First-principles data

Crystal & Space group & Method & Remark & Computed exciton binding energy included in the optical gap [eV] \\
\hline
CdSiAsP & Cc & the Wannier-Mott model (on r2SCAN's masses and permittivity) & by the Wannier-Mott model & 0.02 \\